1. Bi2Sb4Te9, neutral Te vacancy (site 8 of 9) in a sheet, 30-atom cell, from the pure elements: PBE+D3(BJ) (remark: doubtful: it includes the strain energy of another functional's geometry) formation enthalpy 1.53 eV
2. GaAlN2 (P3m1), C substituting for N (site 5 of 6), 16.7% C: PBE+D3(BJ) (remark: doubtful) net spin magnetisation per cell 0.235 Bohr magnetons, largest on-site spin moment 0.208 Bohr magnetons
3. zinc-blende CdSe (F-43m), (110) surface, 8.7 Å film: PBE+D4 calculated smallest direct gap 1.414 eV; vs experimental value: bulk CdSe (zincblende, F-43m): band gap = 1.7 eV (300 K)
4. ε-Ti2N (P42/mnm), (100) surface, 9.8 Å film: DFT-PBE (remark: doubtful: it includes the strain energy of another functional's geometry) γ_surf 2.74 J/m2
5. Mn1 S1 (R3̄m), substitutional selenium on the sulfur site, 1 of 14 replaced: DFT-PBEsol calculated largest energy gap near the Fermi level 0.382 eV, calculated energy separation between the highest filled and lowest empty states 0.382 eV
6. C5 Ge1 Si8 Sn2 (Cm): MACE-MPA-0 (machine-learned potential) E_f 0.40 eV atom⁻¹
7. AuAgI2 (R3m): MS2 calculated electronic band gap 0.41 eV
8. Li2MgBi (P4/mmm): PET-OMat-S (machine-learned potential) V/N 21.2 Å3/atom
9. Hf1 Mo1 N2(112̄0) (P6̄m2), 7.4 Å slab: DFT-PBEsol average DOS within approximately ±0.2 eV of the Fermi level 0.670 states/eV per atom
10. ordered WS₀.₂₅Se₁.₇₅ (P3m1), neutral vacancy on the selenium sublattice (site 2 of 7), supercell size: 36 atoms: GFN1-xTB (tight binding) calculated largest energy gap near the Fermi level 0.602 eV, calculated energy separation between the highest filled and lowest empty states 0.602 eV
11. Co2 Ta1 (Fd3̄m), substitutional iron on the cobalt site, 1 of 16 replaced: r2SCAN+rVV10 average DOS within approximately ±0.4 eV of the Fermi level 1.054 states/eV per atom, degree of spin polarisation around EF -0.90 %, largest on-site spin moment 2.232 Bohr magnetons
12. Cr2 In1(110) (I4/mmm), 4.3 Å slab: r2SCAN+rVV10 electron work function 4.88 eV
13. B1 In1 N1 P1(112̄0) (P3m1), 10.1 Å slab: DFT-PBE γ_surf 0.56 J/m2
14. MgTe (I4/mmm), Sb substituting for Mg, under +1.5% of biaxial strain in the (001) plane, 12.5% Sb: DFT-PBE (remark: doubtful) net spin magnetisation per cell 0.102 Bohr magnetons, largest on-site spin moment 0.023 Bohr magnetons
15. Ge1 Pb1 S1 Se1(110) (Pmn2₁), 7.6 Å slab: DFT-PBEsol E_vac − E_VBM 4.29 eV
16. In1 Ni4 Sb1 (P6̄m2): DFT-PBE average DOS within approximately ±0.4 eV of the Fermi level 0.654 states/eV per atom
17. C2 Ga1 V1 (P3m1), substitutional germanium on the gallium site (4-fold site), 1 of 8 replaced: DFT-r2SCAN average DOS within approximately ±0.4 eV of the Fermi level 0.342 states/eV per atom
18. chalcopyrite AgGaS2 (I-42d), (110) surface, 10.2 Å film: PBE0@PBE conduction band minimum below the vacuum level 3.78 eV
19. NiGe (R-3m), (11-20) surface, 7.0 Å film: DFT (LDA) γ_surf 1.09 J/m2
20. Nb1 O4 Ti1(100) (Cmmm), 6.6 Å slab: DFT-PBEsol average DOS within approximately ±0.2 eV of the Fermi level 0.461 states/eV per atom
21. Cu (Fm-3m), (110) surface, 7.5 Å film: DFT (LDA) average nearest-neighbor distance 2.427 Å, z_max − z_min of the slab's atomic positions 6.060 Å, minimum atomic pair distance r_min 2.426 Å
22. Au3In (Pmmn), (100) surface, 7.1 Å film: DFT-PBE (remark: doubtful: it includes the strain energy of another functional's geometry) γ_surf 0.47 J/m2
23. ScCu2InO4 (C2/m): MACE-MPA-0 (machine-learned potential) V/N 13.8 Å3/atom
24. Ge2 Hf1 O8 Zr1 (I4̄), neutral vacancy on the germanium sublattice (site 2 of 2), supercell size: 24 atoms: DFT-PBE mean radial displacement of the defect's first coordination shell (positive outward) 0.190 Å, maximum host-atom displacement Δr_max 0.203 Å